Simulation summary

formula  symmetry  system  functional  remark  result
orthorhombic GaAl$_{2}$As$_{3}$  C222$_{1}$  -  PET-OMAD-S (machine-learned potential)  -  B$_{0}$ 66 GPa
Sc2Ni2Te  P-6m2  -  PET-OMat-S (machine-learned potential)  -  ΔE$_{f}$ -0.69 eV/atom
tetragonal La$_{2}$Cr$_{4}$SiGe$_{3}$C$_{2}$  I4mm  -  MN15-L  -  net spin moment 0.76 Bohr magnetons per atom
alpha-zinc pyrovanadate  -  -  DD-RSH-CAM+SOC  -  theoretical E$_{gap}$ 5.79 eV
NaLaTi2O6  C2/m  -  PBEsol  -  B$_{0}$ 70 GPa
trigonal Ti$_{5}$MoN$_{6}$  P$\bar{3}$m1  -  HSE06  -  theoretical E$_{gap}$ 0.00 eV
hexagonal RbKNaAs  P6$_{3}$mc  -  HSE06  -  theoretical minimum direct energy gap 0.653 eV
ZrTaSi  I4/mmm  +3% shear strain between [001] and [100]  PBEsol  without LO-TO splitting  highest Γ-point phonon frequency 356 cm-1